{"compound": "isolated Cu adatom on W(110) with 25% Zn in the top layer", "method": "transition-state theory on r²SCAN+rVV10", "remark": "not checked against measurements; the added element's arrangement is assumed; the prefactor is assumed, and may be tenfold off", "adatom hop rate per path along the easy diffusion direction at 25 °C [s⁻¹]": 82000, "adatom hop rate per path along the easy diffusion direction at 100 °C [s⁻¹]": 4e+06, "adatom hop rate per path along the easy diffusion direction at 250 °C [s⁻¹]": 3.5e+08, "adatom hop rate per path along the easy diffusion direction at 400 °C [s⁻¹]": 4.6e+09}
{"compound": "single adsorbed nickel atom on (110)-oriented molybdenum strained 3% in biaxial tension", "method": "transition-state theory on RPBE with r²SCAN+rVV10's prefactor", "remark": "not checked against measurements", "adatom hop rate per path along the easy diffusion direction at 25 °C [s⁻¹]": 640000, "adatom hop rate per path along the easy diffusion direction at 100 °C [s⁻¹]": 1.2e+07, "adatom hop rate per path along the easy diffusion direction at 250 °C [s⁻¹]": 3.2e+08, "adatom hop rate per path along the easy diffusion direction at 400 °C [s⁻¹]": 2e+09}
{"compound": "a single Na adatom on TiN(111), with a full layer of NH in the places of the next N", "method": "transition-state theory on RPBE with r²SCAN+rVV10's prefactor", "remark": "the same calculation in r2SCAN+rVV10 missed its lab check on barriers; an idealized termination", "adatom hop rate per path along the easy diffusion direction at 25 °C [s⁻¹]": 3.7e+08, "adatom hop rate per path along the easy diffusion direction at 100 °C [s⁻¹]": 2.5e+09, "adatom hop rate per path along the easy diffusion direction at 250 °C [s⁻¹]": 2.3e+10, "adatom hop rate per path along the easy diffusion direction at 400 °C [s⁻¹]": 7.9e+10}
{"compound": "one niobium atom adsorbed on a 1T-phase HfS₂ monolayer", "method": "transition-state theory on HSE06//r²SCAN+rVV10 with r²SCAN+rVV10's prefactor", "remark": "the same calculation in r2SCAN+rVV10 missed its lab check on barriers; may depend on the cell and k-mesh", "adatom hop rate per path along the easy diffusion direction at 25 °C [s⁻¹]": 2.7e-11, "adatom hop rate per path along the easy diffusion direction at 100 °C [s⁻¹]": 1.3e-06, "adatom hop rate per path along the easy diffusion direction at 250 °C [s⁻¹]": 0.29, "adatom hop rate per path along the easy diffusion direction at 400 °C [s⁻¹]": 270}
{"compound": "single Pt adatom on clean TaC(100)", "method": "transition-state theory on rev-vdW-DF2 with r²SCAN+rVV10's prefactor", "remark": "the same calculation in r2SCAN+rVV10 missed its lab check on barriers", "adatom hop rate per path along the easy diffusion direction at 25 °C [s⁻¹]": 570000, "adatom hop rate per path along the easy diffusion direction at 100 °C [s⁻¹]": 1e+07, "adatom hop rate per path along the easy diffusion direction at 250 °C [s⁻¹]": 2.9e+08, "adatom hop rate per path along the easy diffusion direction at 400 °C [s⁻¹]": 1.8e+09}
{"compound": "single Ga adatom on clean InAs(110)", "method": "transition-state theory on HSE06//r²SCAN+rVV10 with r²SCAN+rVV10's prefactor", "remark": "the same calculation in r2SCAN+rVV10 missed its lab check on barriers", "adatom hop rate per path along the easy diffusion direction at 25 °C [s⁻¹]": 1.3e+09, "adatom hop rate per path along the easy diffusion direction at 100 °C [s⁻¹]": 5.6e+09, "adatom hop rate per path along the easy diffusion direction at 250 °C [s⁻¹]": 2.9e+10, "adatom hop rate per path along the easy diffusion direction at 400 °C [s⁻¹]": 7.2e+10}
{"compound": "a single Mo adatom on Al(111) under 1.5% of biaxial compression", "method": "transition-state theory on PBEsol with r²SCAN+rVV10's prefactor", "remark": "not checked against measurements; the search for paths was incomplete; a saddle lies slightly off the traced path; functionals disagree on its spin; only a scale, as the barrier is under 3 kT", "adatom hop rate per path along the easy diffusion direction at 100 °C [s⁻¹]": 2.1e+11, "adatom hop rate per path along the easy diffusion direction at 250 °C [s⁻¹]": 4.6e+11, "adatom hop rate per path along the easy diffusion direction at 400 °C [s⁻¹]": 7.2e+11}
{"compound": "single Zn adatom on diamond(111) passivated by one H per top-layer C atom", "method": "transition-state theory on HSE06//r²SCAN+rVV10", "remark": "the same calculation in r2SCAN+rVV10 missed its lab check on barriers; a barrier under about 0.01 eV isn't resolved; the prefactor is assumed, and may be tenfold off; only a scale, as the barrier is under 3 kT", "adatom hop rate per path along the easy diffusion direction at 25 °C [s⁻¹]": 5.7e+12, "adatom hop rate per path along the easy diffusion direction at 100 °C [s⁻¹]": 7.3e+12, "adatom hop rate per path along the easy diffusion direction at 250 °C [s⁻¹]": 1e+13, "adatom hop rate per path along the easy diffusion direction at 400 °C [s⁻¹]": 1.4e+13}
{"compound": "a single Ga adatom on bare β-Mo2N(001)", "method": "transition-state theory on rev-vdW-DF2", "remark": "the same calculation in r2SCAN+rVV10 missed its lab check on barriers", "adatom hop rate per path along the easy diffusion direction at 25 °C [s⁻¹]": 0.79, "adatom hop rate per path along the easy diffusion direction at 100 °C [s⁻¹]": 300, "adatom hop rate per path along the easy diffusion direction at 250 °C [s⁻¹]": 260000, "adatom hop rate per path along the easy diffusion direction at 400 °C [s⁻¹]": 1.1e+07}
{"compound": "a single Na adatom on Ru(0001), with a full layer of H in fcc hollows", "method": "transition-state theory on rev-vdW-DF2 with r²SCAN+rVV10's prefactor", "remark": "the same calculation in r2SCAN+rVV10 missed its lab check on barriers; only a scale, as the barrier is under 3 kT", "adatom hop rate per path along the easy diffusion direction at 250 °C [s⁻¹]": 3.8e+11, "adatom hop rate per path along the easy diffusion direction at 400 °C [s⁻¹]": 6.4e+11}
{"compound": "single adsorbed copper atom on (111)-oriented gold strained 3% in biaxial tension", "method": "transition-state theory on r²SCAN+rVV10", "remark": "not checked against measurements; only a scale, as the barrier is under 3 kT", "adatom hop rate per path along the easy diffusion direction at 250 °C [s⁻¹]": 2.8e+11, "adatom hop rate per path along the easy diffusion direction at 400 °C [s⁻¹]": 4.8e+11}
{"compound": "a single Sn adatom on bare CoSi2(111), ending in a Si-Co-Si trilayer", "method": "transition-state theory on r²SCAN+rVV10", "remark": "this method missed its lab check on barriers", "adatom hop rate per path along the easy diffusion direction at 25 °C [s⁻¹]": 56, "adatom hop rate per path along the easy diffusion direction at 100 °C [s⁻¹]": 7400, "adatom hop rate per path along the easy diffusion direction at 250 °C [s⁻¹]": 2e+06, "adatom hop rate per path along the easy diffusion direction at 400 °C [s⁻¹]": 4.3e+07}
{"compound": "a single S adatom on Ti(0001)", "method": "transition-state theory on RPBE", "remark": "the same calculation in r2SCAN+rVV10 missed its lab check on barriers; the prefactor is assumed, and may be tenfold off; only a scale, as the barrier is under 3 kT", "adatom hop rate per path along the easy diffusion direction at 400 °C [s⁻¹]": 8.2e+11}
{"compound": "a single Mn adatom on Ag(110)", "method": "transition-state theory on r²SCAN+rVV10", "remark": "this method missed its lab check on barriers", "adatom hop rate per path along the easy diffusion direction at 25 °C [s⁻¹]": 2e+09, "adatom hop rate per path along the easy diffusion direction at 100 °C [s⁻¹]": 8e+09, "adatom hop rate per path along the easy diffusion direction at 250 °C [s⁻¹]": 3.8e+10, "adatom hop rate per path along the easy diffusion direction at 400 °C [s⁻¹]": 9e+10}
{"compound": "a single Sn adatom on monolayer MoTe2", "method": "transition-state theory on PBEsol", "remark": "the same calculation in r2SCAN+rVV10 missed its lab check on barriers; the search for paths was incomplete; a saddle lies slightly off the traced path; assumes that the spin changes freely along the path; functionals disagree on its spin; the prefactor is assumed, and may be tenfold off; only a scale, as the barrier is under 3 kT", "adatom hop rate per path along the easy diffusion direction at 25 °C [s⁻¹]": 1.9e+12, "adatom hop rate per path along the easy diffusion direction at 100 °C [s⁻¹]": 3.1e+12, "adatom hop rate per path along the easy diffusion direction at 250 °C [s⁻¹]": 5.6e+12, "adatom hop rate per path along the easy diffusion direction at 400 °C [s⁻¹]": 8.4e+12}
{"compound": "a single Ti adatom on V(110)", "method": "transition-state theory on RPBE with PBEsol's prefactor", "remark": "the same calculation in r2SCAN+rVV10 missed its lab check on barriers; the slab's magnetism may be an artefact; only a scale, as the barrier is under 3 kT", "adatom hop rate per path along the easy diffusion direction at 25 °C [s⁻¹]": 1.9e+11, "adatom hop rate per path along the easy diffusion direction at 100 °C [s⁻¹]": 3.4e+11, "adatom hop rate per path along the easy diffusion direction at 250 °C [s⁻¹]": 6.7e+11, "adatom hop rate per path along the easy diffusion direction at 400 °C [s⁻¹]": 9.9e+11}
{"compound": "individual Cu atom on the (0001) surface of Zn", "method": "transition-state theory on PBEsol with r²SCAN+rVV10's prefactor", "remark": "the same calculation in r2SCAN+rVV10 missed its lab check on barriers; only a scale, as the barrier is under 3 kT", "adatom hop rate per path along the easy diffusion direction at 25 °C [s⁻¹]": 6.4e+11, "adatom hop rate per path along the easy diffusion direction at 100 °C [s⁻¹]": 8.2e+11, "adatom hop rate per path along the easy diffusion direction at 250 °C [s⁻¹]": 1.1e+12, "adatom hop rate per path along the easy diffusion direction at 400 °C [s⁻¹]": 1.3e+12}
{"compound": "individual H atom on the (0001) surface of Mg", "method": "transition-state theory on RPBE with r²SCAN+rVV10's prefactor", "remark": "the same calculation in r2SCAN+rVV10 missed its lab check on barriers; only a scale, as the barrier is under 3 kT", "adatom hop rate per path along the easy diffusion direction at 400 °C [s⁻¹]": 9.5e+11}
{"compound": "one indium atom adsorbed on a 1T-phase PtSe₂ monolayer", "method": "transition-state theory on PBEsol with r²SCAN+rVV10's prefactor", "remark": "the same calculation in r2SCAN+rVV10 missed its lab check on barriers", "adatom hop rate per path along the easy diffusion direction at 25 °C [s⁻¹]": 1.3e+09, "adatom hop rate per path along the easy diffusion direction at 100 °C [s⁻¹]": 5.3e+09, "adatom hop rate per path along the easy diffusion direction at 250 °C [s⁻¹]": 2.7e+10, "adatom hop rate per path along the easy diffusion direction at 400 °C [s⁻¹]": 6.7e+10}
{"compound": "single Ga adatom on monolayer WS₂", "method": "transition-state theory on rev-vdW-DF2 with r²SCAN+rVV10's prefactor", "remark": "the same calculation in r2SCAN+rVV10 missed its lab check on barriers", "adatom hop rate per path along the easy diffusion direction at 25 °C [s⁻¹]": 2.5e+10, "adatom hop rate per path along the easy diffusion direction at 100 °C [s⁻¹]": 5.7e+10}
{"compound": "individual Ir atom on the (100) surface of Pt", "method": "transition-state theory on PBEsol with r²SCAN+rVV10's prefactor", "remark": "the same calculation in r2SCAN+rVV10 missed its lab check on barriers; functionals disagree on its spin", "adatom hop rate per path along the easy diffusion direction at 25 °C [s⁻¹]": 6.1e-14, "adatom hop rate per path along the easy diffusion direction at 100 °C [s⁻¹]": 8.4e-09, "adatom hop rate per path along the easy diffusion direction at 250 °C [s⁻¹]": 0.0062, "adatom hop rate per path along the easy diffusion direction at 400 °C [s⁻¹]": 11}
{"compound": "individual Au atom on the (100) surface of Fe", "method": "transition-state theory on RPBE", "remark": "the same calculation in r2SCAN+rVV10 missed its lab check on barriers", "adatom hop rate per path along the easy diffusion direction at 25 °C [s⁻¹]": 37000, "adatom hop rate per path along the easy diffusion direction at 100 °C [s⁻¹]": 1.2e+06, "adatom hop rate per path along the easy diffusion direction at 250 °C [s⁻¹]": 6.9e+07, "adatom hop rate per path along the easy diffusion direction at 400 °C [s⁻¹]": 6.3e+08}
{"compound": "single Co atom adsorbed on the Cl-passivated Si(100)-2×1 surface with one Cl per dimer atom", "method": "transition-state theory on HSE06//r²SCAN+rVV10 with r²SCAN+rVV10's prefactor", "remark": "the same calculation in r2SCAN+rVV10 missed its lab check on barriers; it lies within the top layers, so is no ordinary adatom; the saddle lies beneath the surface; functionals disagree on its spin", "adatom hop rate per path along the easy diffusion direction at 25 °C [s⁻¹]": 0.63, "adatom hop rate per path along the easy diffusion direction at 100 °C [s⁻¹]": 240, "adatom hop rate per path along the easy diffusion direction at 250 °C [s⁻¹]": 210000, "adatom hop rate per path along the easy diffusion direction at 400 °C [s⁻¹]": 9.1e+06}
{"compound": "a single Zr adatom on Ta(100)", "method": "transition-state theory on RPBE with r²SCAN+rVV10's prefactor", "remark": "the same calculation in r2SCAN+rVV10 missed its lab check on barriers; functionals disagree on its spin", "adatom hop rate per path along the easy diffusion direction at 25 °C [s⁻¹]": 40000, "adatom hop rate per path along the easy diffusion direction at 100 °C [s⁻¹]": 1.5e+06, "adatom hop rate per path along the easy diffusion direction at 250 °C [s⁻¹]": 9.1e+07, "adatom hop rate per path along the easy diffusion direction at 400 °C [s⁻¹]": 9e+08}